copper indium telluride in R3m; DFT-HSE06; density of states within about 0.2 eV of the Fermi energy: 0.024 states/eV per atom